| formula | symmetry | case | functional | remark | result |
|---|---|---|---|---|---|
| zircon (ZrSiO4) | - | missing zirconium atom, charge +1, spin 1/2, about C1 symmetry, nucleus: Si with 4 O at 1.62 to 1.63 Å, 3.47 Å from the atom with the most spin | HSE06 hybrid DFT | the state is in doubt | Voronoi atomic spin population ρ 0.000 electrons |
| wurtzite Al0.75Sc0.25N with B on 8.33% of the cation sites | - | (0001) film at +3% biaxial strain, one quasi-random Al32Sc12B4N48 cell | DFT (PBEsol) | not checked against measurements | longitudinal bulk acoustic wave velocity along the c axis, open circuit 8.52 km s⁻¹ |
| the gas-phase dissociative ionization e⁻ + TeMe(SiH3) → Te(SiH3)⁺ + CH3 + 2 e⁻ | - | - | CCSD(T)//ωB97X-D3(BJ) | not checked against measurements | thermochemical reaction threshold ΔE(0 K) 10.67 eV |
| amorphous In2O3 | - | O atom (bonded to 3 In; 3.71 Å from the defect) at interstitial H (charge -1; as a hydroxyl; nearest metals In at 2.6 Å, In at 2.7 Å, In at 3.0 Å, In at 3.2 Å and In at 3.2 Å) | r2SCAN meta-GGA | not checked against measurements; a learned potential made the glass; it may ionize in a larger cell; metals trap two of the electrons, and in HSE06 such forms are almost never as stable as charge +1; includes a lasting rearrangement of the glass; without the cell's charged background, about 0.2 eV higher per unit of positive charge; with the core hole its sign may differ | initial-state O 1s binding energy relative to the average for oxygen in the defect-free film -0.30 eV; change in the atom's initial-state O 1s binding energy on introducing the defect 0.18 eV |
| amorphous InGaZnO_x (In/Ga/Zn molar ratio 1/4/1) | - | O atom (bonded to 1 In and 2 Ga; 3.54 Å from the defect) at interstitial H (charge +1; as a hydroxyl; nearest metals Ga at 2.5 Å, Ga at 2.5 Å, Ga at 2.7 Å, Ga at 2.7 Å and Ga at 2.8 Å) | HSE06 on r²SCAN geometries | such values missed their lab check; a learned potential made the glass | ¹⁷O quadrupole coupling constant (C_Q) 5.82 MHz |
| atomic chlorine adsorbed as a layer on Rh(111) | - | surface cell area 1.01 nm² | RPBE//rev-vdW-DF2 | a forced packing, past saturation | adsorbate formation energy averaged over the layer, 12.9 nm⁻², with the chemical potential set by Cl2(g) -0.41 eV |
| gaseous SiMeF3 | - | name: trifluoro(methyl)silane | ωB97M-V//ωB97X-D3(BJ) | not checked against measurements; the ion is at best metastable | vertical detachment energy (VDE) of the anion 1.49 eV |
| corundum (Al2O3) | - | diffusion of the Cl(O)-v(O) complex, path: the lowest for long-range travel, charge +3 | HSE06 hybrid DFT | a rival form or path lies close; the pair may not be bound; not checked against measurements | migration volume ΔV_m = ∂E_m/∂P 4.4 Å³; biaxial strain sensitivity of the activation energy for migration, (001) plane, tension positive -294 meV/%; smallest signed change in migration barrier per unit tensile strain over all orientations, uniaxial stress along [100] -112 meV/%; upper limit over orientations of the slope of hopping barrier versus tensile strain, uniaxial loading along [100] -91 meV/% |
| beta-Ga2O3 | C2/m | C on O's site, charge -2, at a 4-fold site of O, Cs symmetry | RPBE at r²SCAN's lattice | - | mean separation of the defect's carbon atom from 2 neighbouring gallium atoms 1.891 angstrom |
| SF⁻ + Cl dissociation channel of electron attachment to an isolated SFCl molecule | - | - | PBE0-D3(BJ)//ωB97X-D3(BJ) | not checked against measurements | thermochemical reaction threshold ΔE(0 K) 0.71 eV |
| breakdown of Hf(NH2)Cl2 already adsorbed on Hf/N-terminated HfN(100) into HfCl2* and NH2* | - | - | optB88-vdW//rev-vdW-DF2 | the same calculation in rev-vdW-DF2 missed its lab check | barrier height from the adsorbed reactant to the transition state 0.89 eV |
| SiHI2 adsorbed at the Ru/Si-terminated (110) face of CsCl-type RuSi | - | - | rev-vdW-DF2 | - | Bader charge on the adsorbate (net) 0.06 e; ΔWF on adsorption, 0.97 nm² per adsorbate -0.42 eV; top harmonic vibrational frequency of the adsorbed species 2088 cm^-1 |
| alpha-quartz SiO2 | P3221 | P on Si's site next to interstitial H, charge +1, spin 1/2, about C1 symmetry, nucleus: O with 2 Si at 1.62 Å, 3.22 Å from the atom with the most spin | HSE06 hybrid DFT | this charge is never the stable one | PAW-sphere p spin population of the atom 0.007 electrons |
| alpha-GeSe | Pnma | interstitial C | G0W0 from r²SCAN + r²SCAN+rVV10 relaxation energies | a charge may not be stable; a lower state may be missing; not converged with the cell's size; not checked against measurements | double donor level (2+/1+) above E_v 0.34 eV |
| reaction W((CH3)3CN)2(N(CH3)2)2(g) + 5 SiH2Cl2(g) → WSi2(s) + 2 CH3C(CH2)CH3(g) + 2 CH3NCH2(g) + 3 SiCl2(g) + 2 H2(g) + 4 HCl(g) + 2 NH3(g) | - | - | optB88-vdW//rev-vdW-DF2 | this method missed its lab check, putting depositions too far uphill | reaction energy (electronic) 9.49 eV; Gibbs reaction energy at 200 °C, all gases at 1 bar each 2.81 eV; Gibbs reaction energy at 300 °C, all gases at 1 bar each 1.53 eV; Gibbs reaction energy at 400 °C, all gases at 1 bar each 0.24 eV |
| the gas-phase protolysis MoCl4 + HCOOH → Mo(HCOO)Cl3 + HCl | - | - | PW6B95-D3(BJ)//ωB97X-D3(BJ) | the same calculation in ωB97M-V missed its lab check on activation energies | enthalpy barrier at 298 K with respect to the free reactants on the triplet potential energy surface 22.8 kJ/mol |